Calculated properties

Cs2InCrCl6 (Fm-3m) by TPSS (remark: not the ground state) -> highest spin moment of any atom 2.894 μ_B
Cs₂MoOF₅(100) slab (I4mm), 9.7 Å thick film by HSEsol -> highest spin moment of any atom 0.528 μ_B
NaBiHf2O6 (C2/m), V substituting for Hf, 1 in 6 by HISS (remark: doubtful: differences from other cells or methods may come from unequal k-meshes, smearings or other settings) -> highest spin moment of any atom 0.792 μ_B
CoO(101̄0) slab (P6₃mc), 7.0 Å thick film by PBEsol+SOC (remark: not the ground state) -> highest spin moment of any atom 2.131 μ_B, largest absolute orbital contribution to an atom's magnetic moment 0.130 μ_B
Mg₁₆O₄AsS₁₁ (Cm) by HLE17 -> highest spin moment of any atom 0.401 μ_B
L12 MnNi₃ (Pm3̄m) by r2SCAN+rVV10 -> highest spin moment of any atom 3.612 μ_B; vs experiment: ordered moment = 3.18 μB (Cu3Au type, ordered, for Mn, 298 K, neutron diffraction)
Te4O9 (R-3), Ir substituting for Te (6-fold site), 1 in 16 by r2SCAN+rVV10 (remark: doubtful) -> highest spin moment of any atom 1.214 μ_B
NiAsO2 (P1) by r²SCAN (remark: not the ground state) -> highest spin moment of any atom 1.616 μ_B
Mg15ReC24 (Cm) by r²SCAN -> highest spin moment of any atom 0.365 μ_B
AgCoCl3 (Cmc21), sheet, 2 layers by r2SCAN+D3(BJ) (remark: not the ground state) -> highest spin moment of any atom 2.546 μ_B
Eu₂PI (R3̄m) by HISS -> highest spin moment of any atom 6.922 μ_B
HoCuS₂ (Pnma) by TASK (remark: not the ground state) -> highest spin moment of any atom 3.797 μ_B
AgCuF₆(112̄0) slab (R3̄), 5.2 Å thick film by GGA-PBEsol (remark: doubtful) -> highest spin moment of any atom 0.000 μ_B
MgMnBi₂S₄Cl₂ (C2/m) by BEEF-vdW (remark: not the ground state) -> highest spin moment of any atom 4.335 μ_B
Cs₂MnBr₆, slab cut parallel to the (111) plane, roughly 12 angstroms thick, using the ordered phase's crystallographic axes, outermost cesium atoms replaced by potassium by LDA -> highest spin moment of any atom 2.853 μ_B
CaIrO3-type MnGeO₃ by TPSS (remark: not the ground state) -> highest spin moment of any atom 4.447 μ_B; vs experiment: MnGeO3 (orthorhombic, Pbca): ordered moment = 4.37 μB (for Mn, 1.1 K, Mn I site)
KRuO₃(010) slab (P2₁/c), 8.2 Å thick film by HSE -> highest spin moment of any atom 0.483 μ_B
SiGe (P-4m2), neutral Ge vacancy (next to 2 Ge and 2 Si), 64-atom cell by HLE16 -> highest spin moment of any atom 0.291 μ_B
MnZnF₄ (P2₁/c) by HSEsol (remark: not the ground state) -> highest spin moment of any atom 4.653 μ_B
AmCl₃(0001) slab (P6₃/m), 4.1 Å thick film by PBEsol+U -> highest spin moment of any atom 6.130 μ_B
SbVO₄(001) slab (P2₁/c), 10.3 Å thick film by HISS (remark: not the ground state) -> highest spin moment of any atom 1.552 μ_B
La₃CuO₆ (Cmc2₁), neutral La interstitial (Laᵢ), 40-atom supercell by r²SCAN -> highest spin moment of any atom 0.875 μ_B
K₂NaCrH₆(110) slab (Fm3̄m), 8.5 Å thick film by HSE -> highest spin moment of any atom 3.026 μ_B
NaCoNi2O6 (C2/m), (010) surface, 12.5 Å film by LDA+U -> highest spin moment of any atom 0.907 μ_B
HoOF (R3̄m) by HSE03 -> highest spin moment of any atom 3.951 μ_B
Na₂PbMnCl₆ (R3) by PBEsol+U -> highest spin moment of any atom 4.609 μ_B
Ti2ZrMoTe8 (P2/m) by HISS (remark: not the ground state) -> highest spin moment of any atom 2.387 μ_B
PuTe (Fm3̄m) by HISS -> highest spin moment of any atom 5.316 μ_B
Ni2ZrSnO6 (R3) by GAM (remark: not the ground state) -> highest spin moment of any atom 1.527 μ_B
Gd₂ZnO₄ (C2/m) by PBEsol+SOC (remark: doubtful) -> highest spin moment of any atom 6.737 μ_B, largest absolute orbital contribution to an atom's magnetic moment 0.016 μ_B
CaMnF₅ (C2/c) by vdW-DF-cx (remark: not the ground state) -> highest spin moment of any atom 3.603 μ_B
CsMnBiCl₆ (P312) by HSE -> highest spin moment of any atom 4.636 μ_B